DFT results

W4C3 in #160
functional: PET-OMat-S (machine-learned potential)
remark: without LO-TO splitting
highest phonon wavenumber at q = 0 (without LO–TO splitting): 694 cm-1

MgSnSe2 in #166, 2 GPa
functional: r2SCAN
remark: without LO-TO splitting
highest phonon wavenumber at q = 0 (without LO–TO splitting): 300 cm-1

Ag2HgSiSeTe3 in #8
functional: r2SCAN
remark: without LO-TO splitting
highest phonon wavenumber at q = 0 (without LO–TO splitting): 408 cm-1

Ga2GeSe in #122, 4 GPa
functional: PBEsol
remark: without LO-TO splitting
highest phonon wavenumber at q = 0 (without LO–TO splitting): 309 cm-1

RbKBaSrBr6 in #146
functional: PET-OMAD-S+D3(BJ) (machine-learned potential)
remark: without LO-TO splitting
highest phonon wavenumber at q = 0 (without LO–TO splitting): 153 cm-1

Zr2S in #194, -0.75% uniaxial deformation along [0001]
functional: HSEsol
remark: without LO-TO splitting
highest phonon wavenumber at q = 0 (without LO–TO splitting): 345 cm-1

Cr5Pb in Cmmm, on the lattice of V5Pb
functional: r2SCAN
remark: doubtful; without LO-TO splitting
highest phonon wavenumber at q = 0 (without LO–TO splitting): 287 cm-1

YGeNO2 in Imma
functional: MACE-MPA-0+D3(BJ) (machine-learned potential)
remark: without LO-TO splitting
highest phonon wavenumber at q = 0 (without LO–TO splitting): 754 cm-1

BaCa2LaNi in #123
functional: MACE-MPA-0 (machine-learned potential)
remark: without LO-TO splitting
highest phonon wavenumber at q = 0 (without LO–TO splitting): 184 cm-1

BaHN in #107
functional: SevenNet-l3i5 (machine-learned potential)
remark: without LO-TO splitting
highest phonon wavenumber at q = 0 (without LO–TO splitting): 2989 cm-1

Rb4Br2IClF4 in #38, keeping the Cs4Br2IClF4 lattice
functional: r2SCAN
remark: without LO-TO splitting
highest phonon wavenumber at q = 0 (without LO–TO splitting): 343 cm-1

BaSrS2O8 in #148, keeping the BaSrSe2O8 lattice
functional: r2SCAN
remark: without LO-TO splitting
highest phonon wavenumber at q = 0 (without LO–TO splitting): 1156 cm-1